We ran PET-OMat-S (machine-learned potential) on Cd3Hg2Zn2Te7 (space group R3m) and found that its polycrystalline shear modulus in the Voigt-Reuss-Hill approximation is 15.13 GPa, its E_VRH is 39.76 GPa, its elastic tensor component C11 is 58.30 GPa, its elastic tensor component C12 is 24.50 GPa, its elastic tensor component C13 is 22.16 GPa and its elastic tensor component C33 is 66.48 GPa. When Na2CuSbS4 (space group I-42m) is calculated with PBEsol+U, the calculated minimum direct band gap is 1.165 eV. When zirconium(IV) telluride (ZrTe2) (space group Fd-3m) (keeping the TiTe2 lattice) is calculated with MACE-MPA-0 (machine-learned potential) (remark: without LO-TO splitting), the highest-frequency Γ mode without LO–TO splitting is 210 cm^-1. We ran DFT-HSE06 on Sc3Hf2AlRh6 (space group Immm) ((010) in-plane biaxial strain of -2.4%) and found that its calculated bandgap energy is 0.00 eV. We ran SevenNet-l3i5 (machine-learned potential) on Sc2GeSe (space group R-3m) (shear strain of +2.25% between the [0001] and [1-100] directions) (remark: without LO-TO splitting) and found that its highest-frequency Γ mode without LO–TO splitting is 193 cm^-1. We ran r2SCAN+SOC on CrGe2 (space group I4/mmm) and found that its DOS within ~0.2 eV of E_F is 0.138 states/eV per atom. We ran BEEF-vdW on SrZnC2O6 (space group R-3) ((10-10) in-plane biaxial strain of -0.75%) and found that its E_strain is 0.621 meV/atom and its average in-plane stress (tensile positive) is -0.856 GPa. We ran DFT-r2SCAN on Pt4NbV3 (space group I4/mmm) and found that its lowest zone-center optical phonon frequency (negative if imaginary) is 70.21 cm^-1. When Ir2CuZn (space group C2/m) is calculated with DFT-PBEsol (remark: without LO-TO splitting), the highest-frequency Γ mode without LO–TO splitting is 254 cm^-1. When Al3P2Bi (space group P-4m2) (keeping the Al3P2Sb lattice) is calculated with r2SCAN0, the calculated minimum direct band gap is 1.543 eV. We ran DFT (LDA) on rock-salt sodium bromide and found that its bulk modulus is 26 GPa. In the lab, it shows a bulk modulus of 19.5 GPa (ultrasonic). We ran DFT-HSE06 on NbRh3 (space group Pm-3m) and found that its calculated bandgap energy is 0.00 eV. When ScCo2Sn (space group Fm-3m) (at 15 GPa) is calculated with HISS, the magnetic moment per atom is 0.73 μB/atom. In experiments on ScCo2Sn (Fm-3m) at ambient pressure, the saturation moment per atom is 0.255 μB (at 4.2 or 5 K). When ordered MgS0.5Se0.5 (space group R-3m) ((0001) in-plane biaxial strain of -3%) is calculated with DFT-r2SCAN, the lattice parameter along the a axis is 3.655 Å, the length of lattice vector c is 18.75 Å, the volumetric mass density is 3.666 g/cc, the mean NN distance is 2.608 Å, the shortest S–X distance (X in the first shell) is 2.590 Å and the longest S–X distance (X = first-shell neighbor) is 2.590 Å. When ordered Zn0.2Cd0.8S0.2Se0.8 (space group Imm2) is calculated with Stillinger-Weber (force field) (remark: without LO-TO splitting), the highest-frequency Γ mode without LO–TO splitting is 411 cm^-1. We ran DFT-HSE06 on Sr3In (space group P4/mmm) and found that its calculated bandgap energy is 0.00 eV. We ran DFT-HSE06 on MoPt4 (space group I4/m) and found that its lowest zone-center optical phonon frequency (negative if imaginary) is 114.6 cm^-1. When full-Heusler MnFe2Si is calculated with DFT-HSE06, the DOS within ~0.2 eV of E_F is 0.659 states/eV per atom, the near-E_F spin polarization is -60.33 % and the highest spin moment of any atom is 3.411 Bohr magnetons. We ran DFT-HSE06 on Al5P3As2 (space group Cm) (at 2 GPa) and found that its calculated bandgap energy is 2.06 eV. When Pb7Se2Te5 (space group C2/m) is calculated with AM05 (remark: doubtful), the directionally averaged hole effective mass (harmonic mean) is 0.116 m0. We ran HISS on Sr2Mn2OS2F2 (space group I4/mmm) (remark: without LO-TO splitting) and found that its highest-frequency Γ mode without LO–TO splitting is 511 cm^-1. When Ti5MoCN5 (space group P3m1) is calculated with DFT-PBEsol (remark: without LO-TO splitting), the highest-frequency Γ mode without LO–TO splitting is 677 cm^-1. When KSnSb (space group P3m1) (keeping the RbSnSb lattice) is calculated with DFT-HSE06, the calculated minimum direct band gap is 0.614 eV. We ran HSE06+D3(BJ) on ordered SbSeI0.5Cl0.5 (space group C2/m) and found that its directionally averaged hole effective mass (harmonic mean) is 0.373 m0 and its SbSeCl–SbSeI mixing energy (R-3m endmembers as reference) is 0.145 meV/atom. When beta-cristobalite-type GeO2 (space group I-42d) (+3% biaxial strain in the (001) plane) is calculated with DFT-r2SCAN (remark: doubtful: two programs disagree under PBEsol), the mean NN distance is 1.749 Å, the shortest O–X distance (X in the first shell) is 1.749 Å and the longest O–X distance (X = first-shell neighbor) is 1.749 Å. When MgCdHgSe3 (space group P3m1) is calculated with HSE06@PBE, the calculated minimum direct band gap is 1.090 eV. When B3PAsSb (space group P3m1) ((0001) in-plane biaxial strain of -1.5%) is calculated with DFT-HSE06, the volume is 13.9 A^3/atom. When WTaRuNi (space group Pmmm) is calculated with PET-OMat-S (machine-learned potential), the lowest zone-center optical phonon frequency (negative if imaginary) is 88.49 cm^-1. When Fe2SnGe (space group Immm) is calculated with DFT-PBEsol, the volume is 13.2 A^3/atom. We ran DFT (LDA) on Hg3STe2 (space group P6_3mc) and found that its volume is 30.8 A^3/atom. When TaW2Cr (space group Imm2) is calculated with DFT-PBEsol (remark: without LO-TO splitting), the highest-frequency Γ mode without LO–TO splitting is 291 cm^-1. When Cs2AuI (space group R-3m) is calculated with DFT-HSE06, the volumetric mass density is 4.366 g/cc, the mean NN distance is 3.801 Å, the lattice parameter along the a axis is 5.408 Å, the length of lattice vector c is 26.57 Å and the average distance from the I site to its 6 nearest neighbors is 3.882 Å.